As2 Ga3 P1 [P3m1] by r²SCANh → computed min. direct gap 1.858 eV